Computed values

We ran LC-ωPBE on Ge dangling bond back-bonded to two Ge and one O near the HfO2/Ge(001) interface (0.4 Å into the Ge from interface 2, the lower (001) face of Ge against HfO2, total charge 0, reaction: Ge• + H2O → Ge-OH + H) (remark: one path at one site in one model; the released atom ends up bonded, not free; may include a change elsewhere in the stack; not checked against measurements) and found that its final-state energy on the reaction path, measured from the unreacted neutral dangling bond and isolated H2O is 0.41 eV.